Calculated properties

Formula; Space group; Case; Functional; Remark; Result
wurtzite zinc oxide; P6_3mc; point defect N_{i}, charge +2, spin 1/2, about Cs symmetry, nucleus: O with 4 Zn at 1.93 to 1.97 Å, 2.71 Å from the atom with the most spin, mean of 2 alike; PBEsol on HSE06 geometries; this charge is never the stable one; "a_iso(¹⁷O) -2.75 MHz; uniaxial hyperfine constant b of the oxygen-17 nucleus (A∥ = a + 2b) -1.60 MHz; Voronoi atomic spin population ρ 0.009 electrons"
gaseous Hhfac; -; name: hexafluoroacetylacetone (enol); ωB97M-V//ωB97X-D3(BJ); not checked against measurements; "EA (vertical) 1.06 eV; vertical detachment energy of the anion 2.04 eV"
clean monoclinic HfO2(001); -; ordered monolayer of the carboxylic acid C19H38O2 (R-COOH → RCOO* + H*, R = octadecyl, H* on a surface anion), 2.53 molecules/nm², 2 per cell; BEEF-vdW on rev-vdW-DF2 geometries; "this kind of calculation missed its lab check; such changes were mostly too negative; includes a rearrangement of the surface"; vacuum level shift ΔE_vac on coating, excluding band bending -1.50 eV
amorphous In-Ga-Zn-O (In:Ga:Zn = 3:1:1); -; "O atom (bonded to 3 In and 1 Ga; 3.42 Å from the defect) at an O vacancy holding one H (charge +1; as H on metal; the missing O was bonded to 2 In and 1 Ga; nearest metals Ga at 1.6 Å, In at 2.2 Å, In at 2.6 Å, In at 3.2 Å and In at 3.6 Å)"; LAK on r2SCAN geometries; "such values missed their lab check; a learned potential made the glass"; C_Q(¹⁷O) -1.72 MHz